First-principles data

Crystal, Symmetry, Case, Theory, Remark, E_vac − E_VBM [eV]
Mo₂SeTe₃, No. 31, "freestanding sheet, 2 monolayers", vdW-DF-cx, doubtful, 4.74